Computed values

According to r2SCAN meta-GGA, YHf3Rh4 [R-3m] has a C11 of 240 GPa, a C12 of 125 GPa, a C13 of 94.9 GPa, a C33 of 116 GPa, a C44 of 50.2 GPa and a C14 of 3.4 GPa.